Relaxed structures from a DFT study of the aqueous equilibrium [Zr(OH)4(H2O)2] + C7H5NO4 ⇌ [Zr(C7H3NO4)(OH)2(H2O)2] + 2 H2O; ligand, in any protonation state: dipicolinate

They can include metastable forms and fragments. Learned potentials proposed many of the starting structures.

A dissolved species (7 C, 9 H, 1 N, 8 O and 1 Zr atoms, singlet), relaxed in B3LYP-D4 in a continuum of water:
26
pbc="F F F"
Zr 1.619 -0.094 0.143
N -0.708 0.051 0.325
C -1.474 -0.887 -0.242
C -0.681 -1.94 -0.983
O 0.593 -1.744 -0.95
O -1.245 -2.877 -1.553
C -2.863 -0.848 -0.135
C -3.444 0.203 0.582
C -2.629 1.178 1.165
C -1.249 1.063 1.009
C -0.218 2.02 1.559
O -0.547 3.004 2.223
O 0.995 1.695 1.258
H -3.468 -1.624 -0.605
H -4.529 0.263 0.683
H -3.048 2.013 1.727
O 1.047 1.011 -1.802
O 1.757 -1.214 1.764
O 3.35 0.977 0.133
O 3.156 -1.348 -1.035
H 0.46 0.607 -2.461
H 1.734 1.489 -2.293
H 1.295 -2.013 2.053
H 3.33 1.852 0.547
H 2.828 -1.943 -1.729
H 3.94 -0.895 -1.385

A dissolved species (7 C, 7 H, 1 N, 7 O and 1 Zr atoms, singlet), relaxed in B3LYP-D4 in a continuum of water:
23
pbc="F F F"
Zr 0.042 1.317 1.506
N -0.167 -0.021 -0.385
C 0.684 0.157 -1.398
C 1.708 1.235 -1.115
O 1.559 1.786 0.055
O 2.579 1.531 -1.928
C 0.585 -0.613 -2.556
C -0.43 -1.575 -2.621
C -1.307 -1.749 -1.543
C -1.135 -0.938 -0.423
C -1.951 -0.974 0.853
O -1.553 -0.107 1.739
O -2.883 -1.757 1.004
H 1.285 -0.463 -3.378
H -0.536 -2.194 -3.514
H -2.102 -2.495 -1.568
O 1.452 -0.514 1.935
O -1.108 2.808 1.057
O 0.684 1.808 3.323
H 1.283 1.365 3.941
H 1.536 -0.806 2.857
H -1.691 3.516 0.765
H 1.463 -1.319 1.394

A dissolved species (7 C, 11 H, 1 N, 9 O and 1 Zr atoms, singlet), relaxed in B3LYP-D4 in a continuum of water:
29
pbc="F F F"
Zr -0.044 0.743 1.103
N -0.167 -0.246 -1.032
C -1.29 -0.137 -1.742
C -2.394 0.593 -1.009
O -2.074 0.949 0.186
O -3.487 0.796 -1.547
C -1.388 -0.67 -3.028
C -0.273 -1.327 -3.558
C 0.897 -1.43 -2.8
C 0.907 -0.867 -1.523
C 2.082 -0.879 -0.573
O 1.849 -0.284 0.549
O 3.147 -1.418 -0.882
H -2.316 -0.57 -3.592
H -0.316 -1.756 -4.561
H 1.784 -1.934 -3.182
O -1.074 1.51 2.687
O 1.704 1.984 2.172
O -1.048 -1.391 1.332
O 0.262 2.373 -0.065
O 0.75 -0.502 3.002
H 0.983 2.954 0.216
H 1.687 -0.749 2.935
H -1.96 -1.526 1.033
H -1.967 1.845 2.527
H 1.527 2.173 3.108
H -1.001 -1.721 2.244
H 2.557 1.518 2.159
H 0.659 -0.027 3.844

A dissolved species (7 C, 9 H, 1 N, 8 O and 1 Zr atoms, singlet), relaxed in B3LYP-D4 in a continuum of water:
26
pbc="F F F"
Zr 1.427 -0.575 -0.417
N -0.642 0.47 -0.111
C -0.806 1.316 0.911
C 0.423 1.449 1.78
O 1.413 0.719 1.386
O 0.434 2.193 2.762
C -2.014 1.983 1.111
C -3.059 1.742 0.214
C -2.873 0.849 -0.846
C -1.633 0.227 -0.973
C -1.251 -0.765 -2.045
O -2.048 -1.1 -2.923
O -0.04 -1.201 -1.93
H -2.125 2.67 1.95
H -4.018 2.248 0.343
H -3.668 0.636 -1.561
O 3.408 -0.813 0.737
O 2.306 -2.266 -1.121
O 2.108 0.888 -1.557
O 0.347 -2.027 1.062
H 3.838 -1.683 0.716
H 3.458 -0.483 1.649
H 1.828 -2.765 -1.799
H 2.413 0.911 -2.474
H 0.725 -2.91 1.202
H 0.049 -1.713 1.931

A dissolved species with 12 outer waters (7 C, 33 H, 1 N, 20 O and 1 Zr atoms, singlet), relaxed in B3LYP-D4 in a continuum of water:
62
pbc="F F F"
Zr -0.579 0.581 -0.346
N -2.666 1.603 -0.694
C -3.079 2.56 0.143
C -2.106 2.822 1.264
O -1.059 2.084 1.227
O -2.342 3.683 2.124
C -4.299 3.21 -0.039
C -5.093 2.835 -1.127
C -4.654 1.825 -1.988
C -3.421 1.227 -1.73
C -2.809 0.109 -2.537
O -3.381 -0.362 -3.52
O -1.664 -0.284 -2.083
H -4.612 3.987 0.658
H -6.053 3.324 -1.3
H -5.25 1.5 -2.841
O 0.939 0.367 1.361
O 0.616 -1.035 -0.88
O 0.405 1.946 -1.352
O -1.85 -0.828 0.902
H 1.205 -0.572 1.527
H 0.727 0.755 2.254
H 0.144 -1.74 -1.357
H 1.262 1.954 -1.832
H -1.651 -1.798 0.79
H -1.923 -0.646 1.882
O -2.005 -0.223 3.495
H -2.032 -0.991 4.086
H -1.161 0.243 3.709
O 1.411 -2.327 1.278
H 1.246 -1.96 0.367
H 2.322 -2.691 1.27
O 3.497 1.193 0.3
H 2.613 0.982 0.663
H 3.325 1.498 -0.615
O 1.396 -3.129 -3.797
H 1.973 -2.449 -3.369
H 1.865 -3.968 -3.68
O -0.452 3.751 4.109
H 0.234 4.383 3.848
H -1.123 3.782 3.38
O 2.729 -1.055 -2.516
H 1.952 -0.989 -1.893
H 3.488 -1.235 -1.91
O -1.148 -3.413 0.497
H -1.048 -3.39 -0.481
H -0.238 -3.295 0.838
O 2.908 1.666 -2.438
H 3.352 2.116 -3.171
H 2.914 0.697 -2.648
O -0.956 -3.047 -2.314
H -1.349 -2.172 -2.508
H -0.161 -3.12 -2.895
O 0.335 1.185 3.844
H 0.964 0.948 4.542
H 0.108 2.146 3.983
O 4.687 -1.193 -0.565
H 4.302 -0.383 -0.157
H 4.5 -1.917 0.069
O 4.05 -3.289 1.221
H 4.515 -3.276 2.073
H 4.184 -4.186 0.877

A dissolved species with 12 outer waters (7 C, 33 H, 1 N, 20 O and 1 Zr atoms, singlet), relaxed in B3LYP-D4 in a continuum of water:
62
pbc="F F F"
Zr 0.434 0.542 -0.438
N -1.643 1.601 -0.745
C -2.12 2.397 0.214
C -1.216 2.466 1.419
O -0.174 1.72 1.326
O -1.489 3.182 2.39
C -3.342 3.054 0.07
C -4.069 2.849 -1.107
C -3.563 1.998 -2.095
C -2.33 1.389 -1.869
C -1.635 0.429 -2.797
O -2.159 0.077 -3.866
O -0.502 0.013 -2.364
H -3.711 3.702 0.866
H -5.03 3.345 -1.251
H -4.108 1.805 -3.02
O 2.053 0.419 1.125
O 1.56 -1.094 -1.018
O 1.296 2.116 -1.336
O -1.006 -0.946 0.506
H 2.902 -0.004 0.837
H 2.281 1.235 1.683
H 1.258 -1.598 -1.802
H 1.237 2.411 -2.255
H -1.159 -1.777 -0.025
H -0.654 -1.201 1.397
O 4.077 -0.86 -0.152
H 4.358 -1.691 0.261
H 3.242 -1.082 -0.642
O -0.75 -1.925 -5.138
H -1.238 -1.168 -4.732
H -0.163 -1.523 -5.797
O 1.47 -3.656 2.973
H 1.666 -3.642 2
H 2.336 -3.66 3.408
O 2.65 2.562 2.494
H 2.459 3.222 1.784
H 1.929 2.688 3.163
O 1.997 4.162 0.342
H 2.733 4.645 -0.061
H 1.763 3.453 -0.309
O 0.375 -1.166 2.852
H 1.069 -0.659 2.381
H 0.766 -2.066 2.985
O 0.07 0.271 5.168
H 0.19 -0.294 4.364
H 0.727 -0.051 5.803
O 0.576 2.862 4.296
H -0.165 3.014 3.667
H 0.414 1.952 4.642
O -1.45 -3.02 -1.122
H -1.506 -3.904 -0.729
H -0.697 -3.058 -1.768
O 0.555 -2.887 -2.957
H 1.046 -3.69 -3.184
H 0.135 -2.57 -3.799
O 1.789 -3.501 0.29
H 1.704 -2.594 -0.101
H 2.617 -3.851 -0.07
O -3.648 -2.312 -2.743
H -3.309 -1.554 -3.248
H -2.895 -2.572 -2.169

A dissolved species with 12 outer waters (7 C, 35 H, 1 N, 21 O and 1 Zr atoms, singlet), relaxed in B3LYP-D4 in a continuum of water:
65
pbc="F F F"
Zr 0.35 -0.093 -0.378
N 0.246 -0.986 -2.567
C -0.836 -0.785 -3.321
C -1.914 0.007 -2.629
O -1.622 0.352 -1.429
O -2.972 0.29 -3.209
C -0.918 -1.277 -4.624
C 0.169 -1.993 -5.131
C 1.296 -2.197 -4.33
C 1.29 -1.67 -3.038
C 2.412 -1.796 -2.04
O 2.166 -1.245 -0.907
O 3.461 -2.39 -2.325
H -1.814 -1.098 -5.219
H 0.138 -2.392 -6.147
H 2.163 -2.751 -4.69
O -0.711 0.846 1.144
O 2.062 0.855 0.893
O -0.995 -1.971 -0.236
O 0.876 1.525 -1.471
O 0.94 -1.601 1.464
H 1.304 2.283 -1.018
H 1.89 -1.799 1.461
H -1.969 -1.853 0.002
H -1.674 0.963 1.055
H 1.756 1.201 1.746
H -0.613 -2.507 0.479
H 2.847 0.278 1.119
H 0.751 -1.163 2.334
O 0.024 -0.093 3.511
H 0.61 0.616 3.863
H -0.355 0.315 2.681
O -3.511 -1.726 0.502
H -3.491 -2.03 1.443
H -3.679 -0.759 0.54
O -3.39 -2.667 3.082
H -2.945 -2.047 3.716
H -2.84 -3.465 3.086
O -3.498 1.049 0.368
H -4.155 1.739 0.194
H -2.962 0.957 -0.456
O 4.181 -0.587 1.627
H 3.995 -1.105 2.425
H 4.546 -1.237 0.972
O 1.461 2.202 4.155
H 2.411 2.218 3.964
H 1.04 2.693 3.409
O 0.156 3.267 1.955
H -0.229 2.404 1.633
H -0.599 3.847 2.134
O -2.227 -0.887 4.803
H -1.99 -1.29 5.651
H -1.368 -0.583 4.409
O -3.319 2.992 -2.591
H -3.389 3.087 -1.629
H -3.37 2.022 -2.745
O -0.522 2.935 -3.352
H -1.45 2.987 -3.046
H -0.055 2.387 -2.673
O 1.748 3.912 -0.213
H 2.666 3.9 0.097
H 1.207 3.757 0.598
O 5.249 -2.286 -0.226
H 4.612 -2.363 -0.979
H 5.358 -3.191 0.105

A dissolved species with 12 outer waters (7 C, 35 H, 1 N, 21 O and 1 Zr atoms, singlet), relaxed in B3LYP-D4 in a continuum of water:
65
pbc="F F F"
Zr 0.331 0.083 -0.292
N -0.059 -0.808 -2.45
C -1.276 -0.729 -2.99
C -2.296 -0.093 -2.081
O -1.823 0.33 -0.967
O -3.489 -0.024 -2.413
C -1.536 -1.222 -4.269
C -0.484 -1.809 -4.979
C 0.782 -1.896 -4.394
C 0.95 -1.377 -3.11
C 2.229 -1.398 -2.313
O 2.125 -0.863 -1.149
O 3.266 -1.899 -2.767
H -2.539 -1.147 -4.69
H -0.653 -2.203 -5.983
H 1.624 -2.355 -4.913
O -0.546 0.953 1.379
O 2.26 1.316 0.519
O -0.778 -1.897 -0.019
O 0.391 1.784 -1.423
O 1.394 -1.132 1.464
H 1.26 2.189 -1.602
H 2.378 -1.045 1.457
H -1.69 -1.904 0.398
H -1.313 1.525 1.206
H 2.038 1.756 1.374
H -0.285 -2.674 0.335
H 3.017 0.716 0.737
H 1.117 -0.919 2.398
O -3.121 -1.931 1.216
H -2.817 -1.426 2.007
H -3.788 -1.35 0.777
O -3.767 1.715 3.081
H -3.609 2.489 3.642
H -3.494 1.996 2.174
O 0.771 -0.514 4.044
H 0.999 0.433 3.942
H -0.209 -0.523 4.025
O -1.094 3.898 -0.636
H -0.554 4.36 0.023
H -0.537 3.121 -0.923
O -3.08 2.334 0.472
H -2.854 1.549 -0.074
H -2.455 3.022 0.14
O 1.228 2.072 2.957
H 0.442 1.752 2.425
H 1.011 2.968 3.254
O 0.901 -3.811 1.007
H 1.256 -2.96 1.349
H 0.561 -4.275 1.787
O -4.985 -0.305 -0.082
H -5.001 0.543 0.387
H -4.512 -0.111 -0.925
O -1.958 -0.411 3.222
H -1.391 0.005 2.52
H -2.624 0.295 3.386
O 4.057 -0.598 1.224
H 4.674 -0.514 1.965
H 4.546 -1.058 0.489
O 5.255 -1.869 -0.844
H 6.008 -1.38 -1.209
H 4.576 -1.87 -1.564
O 3.1 2.867 -1.599
H 3.108 3.813 -1.39
H 2.964 2.417 -0.736
